First-principles data

SrGaBi (100) in Pnma, No. 62, 12.5 Å film | PBEsol+D3(BJ) | work function Φ 3.9 eV